Compound; Symmetry; Case; Theory; Remark; Result
Si; Fd-3m; ordered alloy with N on 1 of 16 Si sites, R3m Si15N cell, zero net charge, (111)[11-2] shear deformation with all other strains free to relax; r2SCAN meta-GGA; the cell distorts with no load, and only one orientation of that was followed; "strain perpendicular to the slip plane at a shear strain of 1.4% 0.0 %; strain perpendicular to the slip plane at a shear strain of 3.5% 0.0 %; strain perpendicular to the slip plane at a shear strain of 7% 0.1 %; strain perpendicular to the slip plane at a shear strain of 10.5% 0.1 %; strain perpendicular to the slip plane at a shear strain of 12.2% 0.1 %; strain perpendicular to the slip plane at a shear strain of 14% 0.1 %"
short-circuited Mo(111)/Hf0.5Zr0.5O2(001)/Mo(111) capacitor with a polar Pca2_1 film; -; thickness 8 cation planes, chemically ordered alloy, bcc-Mo strained in plane to the ferroelectric, atomically sharp interfaces, monodomain, polarization with respect to the cubic fluorite phase; RPBE on r2SCAN+rVV10 geometries; "the same calculation in HSE06 missed its lab check; the electrode is strained by up to 6.3%; an electrode reconstructed"; "n-type Schottky barrier with polarisation pointing towards the interface 2.17 eV; depth of the valence-band maximum below the electrode Fermi level (P toward the interface) 2.00 eV"
amorphous In2O3; -; "In atom (bonded to 5 O; 3.75 Å from the defect) at interstitial H (charge +1; as a hydroxyl; nearest metals In at 2.6 Å, In at 2.7 Å, In at 2.7 Å, In at 2.9 Å and In at 2.9 Å)"; r2SCAN meta-GGA; "such values missed their lab check, which had only other elements; a learned potential made the glass"; "quadrupole coupling constant C_Q of ¹¹⁵In -237 MHz; η (EFG) 0.56"
GaF3(01-12) with one added GaF3 unit; -; reaction Ga(OCH3)3* → Ga(OCH3)3(g) at the added Ga atom (originally bonded to 6 F), 2.01 nm² cell; rev-vdW-DF2//r2SCAN+rVV10; not checked against measurements; energy change on desorption of the etch product 3.68 eV
gaseous CuCp(NMe3); -; name: (cyclopentadienyl)(trimethylamine)copper; G0W0@ωB97X-D3(BJ)//ωB97X-D3(BJ); not checked against measurements; "binding energy of occupied level 13 counted down from the HOMO, degenerate levels counted once 16.8 eV; binding energy of occupied level 14 counted down from the HOMO, degenerate levels counted once 16.9 eV; binding energy of occupied level 15 counted down from the HOMO, degenerate levels counted once 17.2 eV; binding energy of occupied level 16 counted down from the HOMO, degenerate levels counted once 20.7 eV; binding energy of occupied level 17 counted down from the HOMO, degenerate levels counted once 21.3 eV; binding energy of occupied level 18 counted down from the HOMO, degenerate levels counted once 23.8 eV"
a-In-Ga-O (cation ratio In:Ga = 3:1); -; free of defects; r2SCAN meta-GGA; "such values missed their lab check, which had only other elements; a learned potential made the glass"; "¹¹⁵In C_Q magnitude averaged over sites and over 8 quenched models 204 MHz; ¹¹⁵In NMR quadrupolar coupling C_Q (mean absolute value, minimum over 8 melt-quench models) 191 MHz; average absolute indium-115 quadrupole coupling constant C_Q (largest of 8 quenched samples) 219 MHz; 1σ of the mean absolute ¹¹⁵In C_Q over 8 quenched samples 11 MHz"
TiSi2; Cmcm; Ti diffusion via vacancies, self-diffusion, a the shortest and b the longest axis; RPBE on r2SCAN geometries; "not checked against measurements; an upper bound; activation energies built on it missed their lab check"; "migration barrier within the (010) plane 5.14 eV; upper bound on the 3D migration barrier 6.24 eV"
oxygen-vacancy–chlorine complex near the interface of an amorphous HfO2 film on amorphous SiO2; -; in the amorphous HfO2, 2.7 Å away from interface 1; HISS; "one site in one model; shallow levels aren't counted"; "stable charge state q at EF = EV (amorphous HfO2) 3 e; stable charge state at the CBM of amorphous HfO2 -3 e"